Calculated properties

According to r2SCAN, the (-112) surface of Ca2La2MgTi3O12 (P1) has a surface energy of 1.30 J/m².
At the r2SCAN level, a SnCa<sub>2</sub>O<sub>4</sub>(111) slab (Pbam, no. 55) shows a surface energy of 1.13 J/m².